Simulation summary

[r2SCAN] GdAuAl2 [Cmcm]: ρ = 8.65 g/cm^3, E_hull (compound itself excluded from the hull) = 15 meV per atom, cohesion energy = 4.35 eV/atom, total DOS at the Fermi energy = 0.24 per eV per atom
[r2SCAN+rVV10] Sn3Ge2Br8 [No. 156]: ρ = 4.47 g/cm^3, E_hull (compound itself excluded from the hull) = 51 meV per atom, cohesion energy = 2.99 eV/atom
[r2SCAN] BaPbLaI7 [No. 12]: ρ = 3.32 g/cm^3, E_hull (compound itself excluded from the hull) = 78 meV per atom, cohesion energy = 3.25 eV/atom
[r2SCAN+D4] CI4 [I-42m]: ρ = 4.55 g/cm^3, E_hull (compound itself excluded from the hull) = 549 meV per atom [experimental value: CI4 (phase not stated): density = 4.34 g/cm³]
[PBE] LiBiF4 [I41/a]: ρ = 5.96 g/cm^3, E_hull (compound itself excluded from the hull) = -21 meV per atom, cohesion energy = 4.08 eV/atom
[r2SCAN] CaU3O10 [No. 1]: ρ = 6.62 g/cm^3, cohesion energy = 6.65 eV/atom
[r2SCAN+rVV10] Bi4OSe2 [R-3m]: ρ = 8.78 g/cm^3, E_hull (compound itself excluded from the hull) = 172 meV per atom, cohesion energy = 3.02 eV/atom, total DOS at the Fermi energy = 0.17 per eV per atom
[r2SCAN+U] Sr3Co2O5 [No. 12]: ρ = 4.91 g/cm^3